DFT results

When AgGa3SbAsS2 in Pmc21, orthorhombic is calculated with DFT-HSE06, the net spin moment is 0.00 Bohr magnetons per atom. We ran DFT-HSE06 on LuAP perovskite and found that its HSE06 lattice thermal conductivity in the a direction at 300 K from the phonon BTE is 9.79 W/(m K), its lattice thermal conductivity along the b axis at 300 K from the Boltzmann transport equation with HSE06 is 11.06 W/(m K), its κL,c (300 K, BTE, HSE06) is 10.97 W/(m K), its thermal-conductivity-weighted median phonon mean free path at 300 K from HSE06 BTE calculations is 84.9 nm, its HSE06-BTE average κ_lat at 300 K with no isotope scattering is 10.64 W/(m K) and its relative weight of the four-phonon channel in the scattering of phonons that carry heat, from HSE06-based Boltzmann transport at 300 K is 6.2 %. When it is measured, the thermal conductivity is 11 W/(m K) (perovskite, 298 K, undoped, average of literature values) and the thermal conductivity is 11 W/(m K) (perovskite, single crystal, undoped, approximate literature average). We ran r²SCAN+DMFT at 600 K with a fixed double counting, paramagnetic, with an assumed rate for phonons on MnFeSi2 in P21, monoclinic (double counting: fixed, bands: r2scan, kelvin: 600) and found that its ρ_DMFT(600 K) is 238 μΩ cm. When Sr3LuBi3 in R3c, rhombohedral is calculated with derived from AMSET without the carriers' screening of phonons (r²SCAN's bands fitted to HSE06's, with spin-orbit coupling), and from the phonons' Boltzmann equation (r²SCAN+rVV10), the figure of merit zT at 600 K and optimal electron doping, with κl scaled from its 300 K value is 0.56. We ran Boltzmann equation in r²SCAN+U on K2NiTiO4 in Pca21 (temperature: 300) and found that its average phonon linewidth-to-frequency ratio at 300 K from the Boltzmann transport equation with r2SCAN+U is 9.22 %. We ran DD-r²SCANH with spin-orbit coupling on ZrSn2O6 in Cmmm, orthorhombic and found that its calculated band-gap energy is 4.35 eV. When Ta3Ru2 in R-3m is calculated with DFT-r2SCAN, the mean atomic volume is 16.1 A^3/atom. We ran DFT-HSE06 on Ta2Ru4ZnSn in I41/amd, tetragonal and found that its formation energy is -0.65 eV per atom. When Y2TeSe2 in Immm, orthorhombic (temperature: 300) is calculated with Boltzmann equation in PET-MAD, on a structure that the potential relaxed and DFT didn't, the Tr(κL)/3 at 300 K (BTE, ML interatomic potential) is 3.67 W/(m K), the lattice thermal conductivity along the most conductive direction at 300 K from the Boltzmann transport equation with a machine-learned potential is 4.56 W/(m K), the min. principal κL (300 K, BTE, MLIP) is 2.21 W/(m K), the lattice thermal conductivity anisotropy ratio κ_max/κ_min at 300 K (BTE, machine-learned potential) is 2.06, the isotropic average of κl at 300 K in the absence of isotopic disorder (MLFF-based Boltzmann transport calculation) is 3.71 W/(m K) and the mode-averaged relative phonon linewidth ⟨Γ/ω⟩ (MLFF + BTE, 300 K) is 4.38 %. We ran DFT-r2SCAN on YWB4 in Pbam and found that its κ-weighted median phonon MFP (r2SCAN, BTE, 300 K) is 252.9 nm and its Γ_4ph/Γ_total of heat-carrying phonons at 300 K (r2SCAN, BTE) is 1.5 %. We ran r²SCAN+rVV10 on KLaTe2 in R-3m, rhombohedral and found that its ρ is 4.69 g/cm^3 and its E_coh is 4.28 eV per atom. When LiCuFeSnS4 in I-4, tetragonal (gap: HSE06) is calculated with Meep, on r²SCAN with the gap of HSE06, the two-pitch best-focus delta of the mask is 12.5 nm and the photomask dense-line image contrast is 100 %. When Mg2GeS3 in P21/m, monoclinic is calculated with HSE06+D3, the calculated band-gap energy is 0.77 eV. We ran DFT-PBEsol on PrNi2AlSi2 in Cmmm, orthorhombic and found that its mean atomic volume is 15.0 A^3/atom. We ran rev-vdW-DF2 on Ag3Br in I4/mmm, tetragonal and found that its mean atomic volume is 21.8 A^3/atom. We ran r²SCAN+rVV10 on CsInO2 in Pbca and found that its calculated band-gap energy is 2.53 eV.